First-principles data

| Compound | Symmetry | Method | Result |
|---|---|---|---|
| EuBeSiS4 | I222, orthorhombic | r²SCAN+rVV10 | calculated least direct gap 0.89 eV |
| Cs3NiO2(O2)2 | P-1, triclinic | r²SCAN+U | largest atomic moment 0.78 μB; magnetisation 0.00 T; lead of parallel spins over the best other order -1 meV per magnetic atom |